Pb3MoO6 (P-1, triclinic), gap: HSE06, wavelength: 200, period: 100, width: 30, height: 150 / Meep, on r²SCAN with the gap of HSE06 / extinction ratio of the wire-grid polarizer at 200 nm 40.5 dB / WGP transmittance T at λ = 200 nm 28 %
Li6Al2Si (P-3m1, trigonal) / DFT-r2SCAN / E_form -0.22 eV per atom